Within hybrid DFT (HSE06), vanadium (V, which isn't a vacancy) on Si's site next to interstitial F in 4H-SiC (P63mc) (4H polytype, charge -1, spin 1/2, on the hexagonal site of Si, about Cs symmetry, nucleus: V with 1 F at 1.89 Å and 4 C at 1.99 to 2.03 Å, part of the defect and with the most spin) (remark: transition-metal guests' couplings missed their lab check; a mean over unlike nuclei or directions; the orbital term is left out, and may be large) is found to have a ⁵¹V HFC tensor eigenvalue with the smallest absolute value of 19.2 MHz, a principal ⁵¹V hyperfine coupling constant of intermediate magnitude of 23.2 MHz, a principal ⁵¹V hyperfine coupling constant of largest magnitude of -253 MHz and a core-electron contribution to the ⁵¹V Fermi contact coupling of -260 MHz.